formula; symmetry; functional; remark; result
fluorite-type Ga2Pt; -; r2SCAN+rVV10; -; "elongation of the equilibrium crystal habit 1; flatness of the Wulff construction 1; fractional area of the dominant set of symmetry-equivalent faces on the Wulff polyhedron 52 %; average surface energy of the equilibrium crystal shape 1.291 J m⁻²; formation energy of a 5 nm nanoparticle -0.434 eV/atom; Wulff crystal sphericity 0.93"
monoclinic Sb4V3; C2/m, monoclinic; r²SCAN; -; "elongation of the equilibrium crystal habit 1.07; flatness of the Wulff construction 1.1; fractional area of the dominant set of symmetry-equivalent faces on the Wulff polyhedron 30 %; average surface energy of the equilibrium crystal shape 0.93 J m⁻²; formation energy of a 5 nm nanoparticle -0.087 eV/atom; Wulff crystal sphericity 0.93"
tetragonal AgIn2SbTe2; I-4m2, tetragonal; r2SCAN+rVV10; -; "elongation of the equilibrium crystal habit 1; flatness of the Wulff construction 1.57; fractional area of the dominant set of symmetry-equivalent faces on the Wulff polyhedron 40 %; average surface energy of the equilibrium crystal shape 0.42 J m⁻²; formation energy of a 5 nm nanoparticle -0.157 eV/atom; Wulff crystal sphericity 0.90"
orthorhombic CuFeGe2Ni; Pmma, orthorhombic; r²SCAN; with most of the surface rearranged; "elongation of the equilibrium crystal habit 1.03; flatness of the Wulff construction 1.006; average surface energy of the equilibrium crystal shape 1.42 J m⁻²; formation energy of a 5 nm nanoparticle 0.060 eV/atom; Wulff crystal sphericity 0.97"